First-principles data

rev-vdW-DF2 predicts that SiH₃SiH₂ on Si-terminated tetragonal MoSi₂(112) with 12.1 preadsorbed O atoms per nm² (1.24 nm² surface supercell) (remark: the surface itself rearranges; the layer has a lower arrangement that the search missed; may include a further rebuilding of the surface) has a net Bader charge of the adsorbate of 0.05 e, a ΔΦ_ads of -0.46 eV and a highest-frequency harmonic mode of the adsorbate of 2195 cm^-1.
ωB97M-V//ωB97X-D3(BJ) gives gaseous BuPO3H2 (name: butylphosphonic acid) an E(cation//rearranged cation) − E(cation//neutral) of -2.06 eV.